Calculated properties

RPBE//r2SCAN+rVV10 run on fluorinated m-ZrO2(-111) with 18.0 F/nm², reaction ZrI3* + F* → Zr vacancy + ZrFI3(g) at a top Zr atom (originally bonded to 6 F; already out on the surface, 6.4 Å from its lattice site), in a rebuilt form of the surface, 1.33 nm² cell (remark: not checked against measurements; the surface has many rebuilt forms, and lower ones may exist; the surface is metastable, as it has a lower form) finished: energy cost of releasing the etch product from the surface into the gas phase = 0.44 eV